LDA predicts that tetragonal TiNbN₂ (#123) (remark: doubtful: it includes the strain energy of another functional's geometry) has an energy of formation of -1.80 eV/atom.

optB88-vdW predicts that 2H-SnS₂ (#164) (remark: doubtful: it includes the strain energy of another functional's geometry) has an energy of formation of -0.55 eV/atom. In experiments on it, the formation enthalpy is -154 kJ/mol (298 K).

PBEsol predicts that TaFeGe (P-62m) has an energy of formation of -0.37 eV/atom.

PBE+D3 gives orthorhombic SrIn₂Al₂ (#44) an energy of formation of -0.25 eV/atom.

PBE gives MgCd2Zn2Te5 (R3m) an energy of formation of -0.53 eV/atom.

PBEsol predicts that trigonal TiCrS₂ (#164) (remark: doubtful: it includes the strain energy of another functional's geometry) has an energy of formation of -1.02 eV/atom.

r2SCAN predicts that Pb2SSe (R-3m) (started as R-3m) has an energy of formation of -0.68 eV/atom.

r2SCAN predicts that V2S3Se (P-6m2) (P-6m2 order with 20% unlike pairs) (remark: doubtful: it includes the strain energy of another functional's geometry) has an energy of formation of -0.98 eV/atom.